formula, symmetry, case, functional, result
LiMgLaPd2, I-4m2, -, DFT (PBEsol), lowest zone-center optical phonon frequency (negative if imaginary) 81.41 cm-1
NiSnF6, R-3, at 5 GPa, HSEsol, lowest zone-center optical phonon frequency (negative if imaginary) 161.7 cm-1
Re3N, P-6m2, -, r2SCAN meta-GGA, lowest zone-center optical phonon frequency (negative if imaginary) 126.8 cm-1
CaZnPtGe2, I-4m2, -, PET-OMAD-S (machine-learned potential), lowest zone-center optical phonon frequency (negative if imaginary) 35.69 cm-1
YAu, Cmcm, -, DFT (PBEsol), lowest zone-center optical phonon frequency (negative if imaginary) 70.88 cm-1
In2AlP2As, I-4m2, -1.6% biaxial strain parallel to (001), PET-OMAD-S+D3(BJ) (machine-learned potential), "lowest zone-center optical phonon frequency (negative if imaginary) 48.16 cm-1; average lattice thermal conductivity at 300 K 15.15 W/m·K; lattice thermal conductivity κ_⊥ (normal to c) at 300 K 17.34 W/m·K; κ_l,avg (300 K, no isotope scattering) 15.18 W/m·K"
RbKLi2Se2, P4mm, -3% biaxial strain parallel to (110), r2SCAN+D3(BJ), "lowest zone-center optical phonon frequency (negative if imaginary) 78.90 cm-1; relative permittivity ε_r (electronic contribution, averaged over directions) 3.807; mean long-wavelength refractive index 1.951"
ordered Si0.5Ge0.125Sn0.375, Pmm2, +1.6% biaxial strain parallel to (010), HSE06 hybrid DFT, lowest zone-center optical phonon frequency (negative if imaginary) 71.12 cm-1
WRu2Ge, P4/mmm, -, DFT (PBEsol), lowest zone-center optical phonon frequency (negative if imaginary) 111.7 cm-1
CdAl4As4S, R3m, +1% biaxial strain parallel to (10-10), r2SCAN meta-GGA, lowest zone-center optical phonon frequency (negative if imaginary) 42.37 cm-1
BaPb2O3, Immm, -, AM05, lowest zone-center optical phonon frequency (negative if imaginary) -177.3 cm-1
Cu2HgSiS4, Pc, strained +1.5% in shear between [001] and [010], HSE06 hybrid DFT, lowest zone-center optical phonon frequency (negative if imaginary) 40.65 cm-1
pyrochlore Lu2V2O7, -, -1.2% uniaxial strain parallel to [110], MACE-MPA-0 (machine-learned potential), lowest zone-center optical phonon frequency (negative if imaginary) 44.51 cm-1
Ba2CaNbO6, C2/m, -, r2SCAN meta-GGA, lowest zone-center optical phonon frequency (negative if imaginary) 32.12 cm-1
Ti, P6/mmm, -1.5% uniaxial strain along [0001], DFT (PBEsol), lowest zone-center optical phonon frequency (negative if imaginary) 147.4 cm-1
ScNbSn, P4/nmm, -, MACE-MPA-0 (machine-learned potential), lowest zone-center optical phonon frequency (negative if imaginary) 72.39 cm-1
BaZrWO6, P312, -, CHGNet 0.3.0+D3(BJ) (machine-learned potential), lowest zone-center optical phonon frequency (negative if imaginary) 75.47 cm-1
orthorhombic Sb2Se3, Pnma, "+2% uniaxial strain along [001], other dimensions held", r2SCAN+D3(BJ), lowest zone-center optical phonon frequency (negative if imaginary) 17.05 cm-1
platinum dioxide (PtO2), P63mc, -1% biaxial strain parallel to (0001), r2SCAN+D3(BJ), "lowest zone-center optical phonon frequency (negative if imaginary) 33.55 cm-1; average lattice thermal conductivity at 300 K 304.6 W/m·K; lattice thermal conductivity κ_⊥ (normal to c) at 300 K 455.0 W/m·K; κ_l,avg (300 K, no isotope scattering) 328.0 W/m·K"
HfZrCSi, Pmn21, -, PET-MAD-S 1.6 (machine-learned potential), lowest zone-center optical phonon frequency (negative if imaginary) 87.84 cm-1
HfNiSi2, P4/nmm, -, HSE06 hybrid DFT, lowest zone-center optical phonon frequency (negative if imaginary) 110.0 cm-1
KAg3HfSe4, P-43m, -, DFT (PBEsol), "lowest zone-center optical phonon frequency (negative if imaginary) 38.83 cm-1; relative permittivity ε_r (electronic contribution, averaged over directions) 5.425; mean long-wavelength refractive index 2.329; Δn (n_e − n_o) 0.000"
La2PdCu, Amm2, -, r2SCAN meta-GGA, lowest zone-center optical phonon frequency (negative if imaginary) 68.45 cm-1
CdSn2Se2Te, P3m1, -3% biaxial strain parallel to (0001), PET-MAD-S 1.6 (machine-learned potential), lowest zone-center optical phonon frequency (negative if imaginary) 44.64 cm-1